Calculated properties

We ran revPBE on BaSnHfZrO6 (Fmm2) (remark: doubtful: it includes the strain energy of another functional's geometry) and found that its mixing enthalpy with respect to Pmm2 BaSnZr2O6 and Pmm2 BaSnHf2O6 is 0.349 meV/atom.

When Nb on the Zr site (15-fold site) in monoclinic PtTiZr2Si4 (Pm) (12.5% Nb) is calculated with PBE, the a-axis length is 5.264 Å, the b lattice parameter is 3.828 Å, the lattice parameter c is 6.490 Å, the mean distance between the dopant and its 15 nearest neighbours is 3.028 Å and the lattice volume change on a per-atom basis is -0.681 %.

When a (111)-oriented fcc Ni surface (8.1 Å film) is calculated with LDA (VWN), the net magnetic moment μ is 0.66 μB per atom.

When bcc W is calculated with TPSS, the DOS within ~0.4 eV of E_F is 0.481 states/eV per atom.

When Sb on the Cd site in orthorhombic ZnCdMgO3 (Imm2) (1 in 5) is calculated with PBE, the a-axis length is 3.381 Å, the b lattice parameter is 3.407 Å, the lattice parameter c is 14.47 Å, the mean distance between the dopant and its 4 nearest neighbours is 2.160 Å and the lattice volume change on a per-atom basis is 1.206 %.

We ran PBE on the (10-10) surface of TiNbRu4Al2 (R-3m) (5.0 Å film) and found that its work function Φ is 4.23 eV.

We ran PBEsol on the (11-20) surface of hexagonal FeTe (P63/mmc) (6.0 Å film) and found that its computed bandgap is 0.00 eV.

When orthorhombic ZnCaSrN2 (Cmcm) is calculated with PBEsol, the electron effective mass m* is 0.35 m_0.

When Bi on the Te site (site 1 of 4) in monoclinic Pt3Se2Te4 (Cm) (8.33% Bi) is calculated with PBE, the DOS within ~0.4 eV of E_F is 0.333 states/eV per atom.

We ran PBE on the (110) surface of rock-salt BaSe (Fm-3m) (13.9 Å film) and found that its electron affinity is 2.19 eV. Experimentally, BaSe (cubic, Fm-3m) has an electron affinity of 0.95 eV (298 K).

We ran SevenNet-0 (machine-learned potential) on trigonal AlIn2P2As (P3m1) and found that its E_form is -0.33 eV per atom.

We ran RPBE on the (11-20) surface of Mg2SSe (R-3m) (5.6 Å film) and found that its valence band maximum below the vacuum level is 4.36 eV.

When monoclinic CdCaI4 (P2/m) is calculated with PBE+D3(BJ), the lowest optical phonon frequency at Γ (imaginary shown as negative) is 41.55 cm^-1.

When a neutral Zn-site vacancy in hexagonal ZnHgTe2 (P63mc) (32-atom cell, from the pure elements) is calculated with PET-OMAD-S (machine-learned potential), the E_f is 1.74 eV.

When a (11-20)-oriented hexagonal NaGeN surface (P63mc) (9.3 Å film) is calculated with HSE06, the computed bandgap is 1.61 eV.

When a neutral Ta-on-W antisite in TaWS4 (P-6m2) (24-atom cell, from the pure elements) is calculated with PET-MAD-S 1.6 (machine-learned potential) (remark: doubtful: it includes the strain energy of another functional's geometry), the E_f is -0.96 eV.